DFT results

Sn3C2Si3 (space group P3m1); DFT-PBEsol; enthalpy of formation 0.20 eV per atom
Sc2PtPdGa2 (space group P-6m2); DFT-r2SCAN; enthalpy of formation -1.02 eV per atom
Ag2CuPS4 (space group I-42m); MACE-MPA-0 (machine-learned potential); enthalpy of formation -0.19 eV per atom
La3Cd4 (space group Immm); MACE-MPA-0 (machine-learned potential); enthalpy of formation -0.32 eV per atom
YRhC (space group P42/mmc); DFT-r2SCAN; enthalpy of formation -0.58 eV per atom
Ca4TiSiO8 (space group Cmmm); vdW-DF2 (remark: doubtful: it includes the strain energy of another functional's geometry); enthalpy of formation -3.32 eV per atom
AgZnAlSe3 (space group Cm), Cm order with 57% unlike pairs; PET-OMAD-S (machine-learned potential); enthalpy of formation -0.58 eV per atom
Sc2YAlO6 (space group R-3); DFT-PBEsol; enthalpy of formation -3.40 eV per atom